Computed values

r²SCAN run on Zn₃In₃Sn₂P₆ (I4̄3m) finished: formation energy from the elements = -0.09 eV per atom
r²SCAN run on MoReSi2 (P-6m2) finished: calculated band gap = 0.00 eV
r²SCANh run on Si₁₆BC₁₄N (Pmm2) finished: calculated band gap = 1.63 eV
HSE run on TaOBr₂ (C2/m) finished: calculated band gap = 1.89 eV
anisotropic Eliashberg theory in r²SCAN run on BeTaTe (Cmcm) finished: Tc within anisotropic Migdal-Eliashberg theory at the r2SCAN level = 5.4 K
r²SCAN run on NiAl₄ (Imma) finished: shear modulus G = 53 GPa, Young's modulus E = 136 GPa
HSE06, of the electrons alone, at long wavelengths run on Na₂NiC₆ (P4/mmm) finished: n_max − n_min = 0.046, refractive index = 2.052
r²SCAN+rVV10 run on AgAlTeSe (I2₁2₁2₁), (102) facet finished: surface energy σ = 0.50 J m⁻²